formula, space group, system, theory, remark, result
Cu₂SnSiO₆, #25, +0.75% shear strain between [100] and [010], HSE06 hybrid DFT, not the ground state; without LO-TO splitting, highest phonon wavenumber at q = 0 (without LO–TO splitting) 1006 cm^-1
ZrSe₂I₂, #12, -1% biaxial strain in the (001) plane, HSE06+D3(BJ), -, cell volume per atom 29.8 Å^3/atom
LiLu₂O₃H, #71, -, DFT (PBEsol), -, lowest ω_opt(Γ) (< 0 if imaginary) 77.88 cm^-1; one-third of the trace of the high-frequency dielectric tensor 5.318; directionally averaged long-wavelength refractive index 2.306
Sn₃S₂Se₄, #156, -1% uniaxial strain along [0001], r²SCAN+D3(BJ), -, a 3.774 Å; unit cell dimension c 18.22 Å; crystallographic density Dx 5.441 g cm⁻³; mean nearest-neighbor separation 2.655 Å; shortest bond length from Sn to its first coordination sphere 2.607 Å; longest Sn–X distance (X = first-shell neighbor) 2.698 Å
HfRuCoAl, F-43m, -, HSE06 hybrid DFT, -, "longitudinal sound velocity vl (polycrystalline) 6.002 km s⁻¹; speed of sound (shear waves, polycrystal) 3.539 km s⁻¹; Debye temperature ΘD from the average sound velocity 481.9 K"
Ti₂S, #194, on the lattice of Hf2S, r2SCAN meta-GGA, -, mean nearest-neighbor separation 2.613 Å; avg. NN distance at the Ti site (3 neighbors) 2.613 Å
ZrRhNiCu, #47, -, HSEsol, -, lowest ω_opt(Γ) (< 0 if imaginary) 152.7 cm^-1
Al₃InS₆, #8, -, DFT (PBEsol), -, lowest ω_opt(Γ) (< 0 if imaginary) 56.48 cm^-1; one-third of the trace of the high-frequency dielectric tensor 4.616; directionally averaged long-wavelength refractive index 2.148
Y₃PtAl₃Sn₂, #189, -, MACE-MPA-0 (machine-learned potential), -, enthalpy of formation -0.80 eV per atom
CsK₂TlCl₄, #10, +1.6% biaxial strain in the (001) plane, DFT-LDA, -, total energy per atom referenced to zero strain 0.906 meV atom⁻¹; average in-plane stress (σxx + σyy)/2 (tensile > 0) 0.325 GPa
Ag₅H₄F, #166, -, SevenNet-l3i5 (machine-learned potential), -, enthalpy of formation 0.04 eV per atom
Y₂Sc₂Si₂N, #139, -, DFT (PBEsol), -, lowest ω_opt(Γ) (< 0 if imaginary) 119.1 cm^-1; phonon-limited in-plane resistivity ρab at 300 K 72.37 uOhm cm; phonon-limited resistivity along the c axis at 300 K 88.04 uOhm cm; dimensionless electron–phonon coupling λel-ph 0.413; 300 K electron mean free path 2.840 nm